Computed values

With r2SCAN+rVV10, we obtain for Ag2CdSiTeSe3 (Cm) an E_f of -0.3 eV per atom.

With r2SCAN+rVV10, we obtain for Bi2Sb2Te3Se3 (R3m, rhombohedral) an E_f of -0.3 eV per atom.

Calculations on Tl4Mg3F10 (I4/mmm) with r2SCAN yield an E_f of -2.9 eV per atom.

With r2SCAN, we obtain for BaSr4Au2O8 (I4/mmm) an E_f of -2.2 eV per atom.

With HSE06, we obtain for Ca2Ti3O8 (C2/m) an E_f of -3.3 eV per atom.

Calculations on Rh3Zr5 (P63/mcm, hexagonal) with r2SCAN yield an E_f of -0.6 eV per atom.

With r2SCAN+rVV10, we obtain for Hg5Te4S (Imm2) an E_f of -0.2 eV per atom.

Calculations on Al2Ba2Li15 (R-3m, rhombohedral) with r2SCAN+rVV10 yield an E_f of 0.0 eV per atom.